{"formula": "m-HfO2", "case": "Hf-site Ni, total magnetic moment 1 μB for q = -1 and 2 μB for q = -2", "xc": "r²SCAN + one-dimensional multiphonon theory with HSE06 coupling", "remark": "the spin is unsure; the host also self-traps holes; from an extrapolated curve; near or past the s-wave limit, so it only shows fast capture; depends on where the coupling is taken; such values missed their lab check badly, and real capture can be far faster", "direct multiphonon capture cross-section at 300 K (hole capture at charge -2) [cm²]": 6.4e-14}